zinc blende BAs, Mn substituting for B, most stable configuration of each charge state | hybrid DFT (HSE06) (remark: not checked against measurements) | thermodynamic transition level ε(0/-1) relative to the valence band maximum at a hydrostatic volumetric strain of -1.5%: 0.498 eV | thermodynamic transition level ε(0/-1) relative to the valence band maximum at a hydrostatic volumetric strain of +1.5%: 0.470 eV | thermodynamic transition level 0/-1 above the valence band edge for -2% biaxial strain on (001), in the most stable defect orientation: 0.511 eV | thermodynamic transition level 0/-1 above the valence band edge for +2% biaxial strain on (001), in the most stable defect orientation: 0.434 eV | thermodynamic transition level (0/-1) relative to the valence band maximum, uniaxial stress along [110] giving -1% strain, energetically preferred orientation: 0.498 eV | thermodynamic transition level (0/-1) relative to the valence band maximum, uniaxial stress along [110] giving +1% strain, energetically preferred orientation: 0.478 eV
monoclinic HfO2 (space group P21/c), Lu substituting for Hf paired with a Li interstitial defect, most stable configuration of each charge state | hybrid DFT (HSE06) (remark: the supercell may bias an open shell's anisotropy; not checked against measurements) | thermodynamic transition level ε(+1/0) relative to the valence band maximum at a hydrostatic volumetric strain of -1.5%: 0.269 eV | Fermi level above E_V at which the stable charge state changes between +1 and 0, with -2% biaxial strain in the (001) plane: 0.305 eV | Fermi level above E_V at which the stable charge state changes between +1 and 0, with +2% biaxial strain in the (001) plane: 0.338 eV | CTL (+1/0) referenced to the valence band edge at +1% strain, uniaxial loading along [100]: 0.283 eV
monoclinic Ga2O3, Mg substituting for Ga paired with Sn substituting for Ga, most stable configuration of each charge state | hybrid DFT (HSE06) (remark: the supercell may bias an open shell's anisotropy; not checked against measurements) | thermodynamic transition level ε(+1/0) relative to the valence band maximum at a hydrostatic volumetric strain of -1.5%: 0.486 eV | thermodynamic transition level ε(+1/0) relative to the valence band maximum at a hydrostatic volumetric strain of +1.5%: 0.526 eV | Fermi level above E_V at which the stable charge state changes between +1 and 0, with -2% biaxial strain in the (001) plane: 0.477 eV | Fermi level above E_V at which the stable charge state changes between +1 and 0, with +2% biaxial strain in the (001) plane: 0.431 eV | CTL (+1/0) referenced to the valence band edge at -1% strain, uniaxial loading along [100]: 0.507 eV | CTL (+1/0) referenced to the valence band edge at +1% strain, uniaxial loading along [100]: 0.502 eV
hexagonal La2O3 (space group P-3m1), F substituting for O paired with Zr substituting for La, most stable configuration of each charge state | hybrid DFT (HSE06) (remark: the supercell may bias an open shell's anisotropy; not checked against measurements) | thermodynamic transition level ε(+1/0) relative to the valence band maximum at a hydrostatic volumetric strain of -1.5%: 4.691 eV | thermodynamic transition level ε(+1/0) relative to the valence band maximum at a hydrostatic volumetric strain of +1.5%: 4.658 eV | thermodynamic transition level (+1/0) relative to the valence band maximum, uniaxial stress along [100] giving -1% strain, energetically preferred orientation: 4.648 eV | thermodynamic transition level (+1/0) relative to the valence band maximum, uniaxial stress along [100] giving +1% strain, energetically preferred orientation: 4.648 eV